When a Ga atom (bonded to 4 O; to 5 O without the defect; 2.82 Å from the defect) at interstitial H (charge -1; as H on metal; nearest metals Ga at 1.6 Å, In at 2.1 Å, Ga at 2.8 Å, Ga at 2.8 Å and Ga at 2.8 Å) in a-InGaO (In:Ga = 1:2) is calculated with LAK on r2SCAN geometries (remark: such values missed their lab check; a learned potential made the glass; usually not the lowest form at this charge), the quadrupole coupling C_Q of ⁷¹Ga is 19.7 MHz.
We ran LAK on r2SCAN geometries on a Ga atom (bonded to 4 O; 2.89 Å from the defect) at an O vacancy (charge +2; the missing O was bonded to 2 Ga and 1 Zn; nearest metals Zn at 2.5 Å, Ga at 2.9 Å, Ga at 2.9 Å, Zn at 2.9 Å and Ga at 3.1 Å) in a-GaZnO (Ga:Zn = 1:1) (remark: such values missed their lab check; a learned potential made the glass; includes a lasting rearrangement of the glass; the sign means little, as η is near 1) and found that its quadrupole coupling C_Q of ⁷¹Ga is -22.3 MHz.
We ran DFT-r2SCAN on a Ga atom (bonded to 4 O; 2.50 Å from the defect) at an O vacancy (charge +2; the missing O was bonded to 2 Ga and 1 Zn; nearest metals Ga at 1.8 Å, Zn at 2.4 Å, Ga at 2.5 Å, Ga at 3.2 Å and Ga at 3.5 Å) in amorphous Ga-Zn oxide (Ga:Zn = 5:1) (remark: such values missed their lab check; a learned potential made the glass) and found that its quadrupole coupling C_Q of ⁷¹Ga is -22.1 MHz and its field-gradient asymmetry η is 0.14.
We ran LAK on r2SCAN geometries on a Ga atom (bonded to 4 O; 3.36 Å from the defect) at an O vacancy (charge 0; the missing O was bonded to 2 Ga and 1 Zn; nearest metals Ga at 1.3 Å, Zn at 1.9 Å, Ga at 2.7 Å, Zn at 2.8 Å and In at 3.4 Å) in amorphous mixed oxide of indium, gallium and zinc in the atomic proportions 2:1:2 (remark: such values missed their lab check; a learned potential made the glass; includes a lasting rearrangement of the glass) and found that its quadrupole coupling C_Q of ⁷¹Ga is -18.6 MHz.